First-principles data

Ba2LaAl2As4 (C2/m) by r2SCAN+rVV10 -> modulus of rigidity (G) 24.7 GPa, E 63.3 GPa, Poisson coefficient 0.28, D_calc 5.14 g/cm^3, K 47.7 GPa, universal anisotropy index A^U 0.37
ScZrV2O6 (P1, #1) by r2SCAN+U -> modulus of rigidity (G) 79.0 GPa, E 208 GPa, Poisson coefficient 0.31, D_calc 4.89 g/cm^3, K 185 GPa, universal anisotropy index A^U 0.15